r²SCAN on r²SCAN+rVV10 geometries predicts that a surface As atom (bonded to 2 Ga, and to O of the adsorbate; 0.1 Å above the adsorbate-free surface's top heavy atom) beside reacted H2O2 (split into H2O (on Ga) and O (on As and Ga)) on pristine GaAs(110) (surface concentration Γ = 0.74 nm⁻²) (remark: other products may be lower) has a ground-state Bader charge of As of 0.10 e and a Bader charge of As with the core hole (hole charge included) of 0.05 e.